Crystal; Symmetry; Theory; Remark; Result
Co2Y3B2N3; I4/mmm; r2SCAN; the magnetic order is undecided; "maximum local magnetic moment 0.12 Bohr magnetons; μ_0M 0.02 T; modulus of the electron spin polarization P(E_F) 26 %; FM stabilisation energy against the most favourable competing order 1 meV per magnetic atom"
Al8Fe4La; I4/mmm; r2SCAN; -; "maximum local magnetic moment 2.22 Bohr magnetons; μ_0M 0.00 T; modulus of the electron spin polarization P(E_F) 0.00 %; FM stabilisation energy against the most favourable competing order -6 meV per magnetic atom"
NiMgGe2O6; R3; r2SCAN+U; -; "maximum local magnetic moment 1.70 Bohr magnetons; μ_0M 0.00 T; FM stabilisation energy against the most favourable competing order -2 meV per magnetic atom"
Co3Tm2Ho2; R-3m; r2SCAN; 4f moments left out; "maximum local magnetic moment 1.24 Bohr magnetons; μ_0M 0.00 T; modulus of the electron spin polarization P(E_F) 0.00 %; FM stabilisation energy against the most favourable competing order -51 meV per magnetic atom"
Y2CH; P3m1; r2SCAN; -; "maximum local magnetic moment 0.07 Bohr magnetons; μ_0M 0.00 T; modulus of the electron spin polarization P(E_F) 0.00 %; FM stabilisation energy against the most favourable competing order -68 meV per magnetic atom"
IrGd; Cmcm; r2SCAN; the magnetic order is undecided; "maximum local magnetic moment 7.06 Bohr magnetons; μ_0M 0.00 T; modulus of the electron spin polarization P(E_F) 0.00 %; FM stabilisation energy against the most favourable competing order -3 meV per magnetic atom"
Ti6RhGa5; Immm; r2SCAN; -; "maximum local magnetic moment 0.47 Bohr magnetons; μ_0M 0.00 T; modulus of the electron spin polarization P(E_F) 0.00 %"
AgV2O6; P-1; r2SCAN+U; -; "maximum local magnetic moment 0.37 Bohr magnetons; μ_0M 0.00 T; FM stabilisation energy against the most favourable competing order -47 meV per magnetic atom"
ZnTiV(PO4)3; R3c; r2SCAN+U; the magnetic order is undecided; "maximum local magnetic moment 1.49 Bohr magnetons; μ_0M 0.11 T; FM stabilisation energy against the most favourable competing order 0.0 meV per magnetic atom"
GdBaCl5; C2/c; r2SCAN+rVV10; the magnetic order is undecided; "maximum local magnetic moment 6.96 Bohr magnetons; μ_0M 0.46 T; FM stabilisation energy against the most favourable competing order 0.0 meV per magnetic atom"
TiZr3N4; Pm-3m; r2SCAN; -; "maximum local magnetic moment 0.47 Bohr magnetons; μ_0M 0.00 T; modulus of the electron spin polarization P(E_F) 0.00 %; FM stabilisation energy against the most favourable competing order -23 meV per magnetic atom"
Cu3Ta2O8; P-1; r2SCAN; -; "maximum local magnetic moment 0.68 Bohr magnetons; μ_0M 0.00 T; FM stabilisation energy against the most favourable competing order -9 meV per magnetic atom"